Simulation summary

In₂CS (P3m1), +1% biaxial strain in the (0001) plane | PBE+D3(BJ) | V/N 21 Å^3/atom
gadolinium nickel antimonide Gd₁₀NiSb₅ (I422) | PBE+U | V/N 28 Å^3/atom
Co2Ge (Pnma), -2% biaxial strain in the (010) plane | DFT (PBEsol) | mean density of states in a window of roughly ±0.4 eV centred on EF 1.034 states/eV per atom | spin polarisation in the vicinity of the Fermi level -16.21 % | maximum site-projected spin moment 0.535 μ_B | half-trace of the in-plane stress tensor (compression negative) -7.432 GPa
anhydrite (calcium sulfate) (Cmcm), -4.5% biaxial strain in the (010) plane, other dimensions held | PET-MAD-S 1.6 (machine-learned potential) | energy relative to the unstrained structure 31.39 meV/atom | half-trace of the in-plane stress tensor (compression negative) -9.950 GPa
indium gallium phosphide In₂GaP₃ (P3m1) | DFT (PBEsol) | crystal density 4.599 g/cm3 | nearest-neighbor distance averaged over all atoms 2.447 Å | lattice parameter along the a axis 4.053 Å | lattice constant c 9.958 Å | mean distance d_avg of the 4 nearest atoms from the P site 2.486 Å
ordered LiGa₀.₅Al₀.₅O₂ (C2/m), -3% biaxial strain in the (010) plane | HSE06@PBE | calculated energy band gap 7.0 eV
In₃P₂As (P3m1) | DFT (PBE) (remark: without LO-TO splitting) | maximum zone-center phonon frequency (no LO-TO splitting) 306 cm-1
ordered Sc₀.₇₅Al₀.₂₅N (R-3m) | MACE-MPA-0 (machine-learned potential) | polycrystalline shear modulus in the Voigt-Reuss-Hill approximation 148.6 GPa | E_Hill 361.8 GPa | elastic constant C11 426.4 GPa | elastic constant C12 123.5 GPa | elastic constant C13 87.32 GPa | elastic constant C33 471.6 GPa
GeMoO₅ (Pmn2₁), +1.5% uniaxial strain along [010] | DFT (PBEsol) | maximum distance from Ge to its first-shell neighbors 2.160 Å | average strain perpendicular to the loading direction -0.233 %
Ge7Sn (P3m1) | DFT (PBE) | E_form 0.0 eV/atom
yttrium scandium aluminum antimonide YSc₂Al₂Sb₅ (R3m) | MACE-MPA-0 (machine-learned potential) | E_form -0.5 eV/atom
Cd₆Se₅Te (R3) | MACE-MPA-0 (machine-learned potential) | bulk elastic modulus 38 GPa